DFT results

When the point defect Ni_i in monoclinic HfO2 (P2_1/c) (total spin moment of 0 μB in the 0 charge state and 1 μB in the -1 charge state) is calculated with hybrid DFT (HSE06) (remark: one charge is never the lowest (negative U); the host also self-traps holes; such energies were too low in their lab check), the vertical emission energy for radiative hole capture at charge state -1 is 4.25 eV.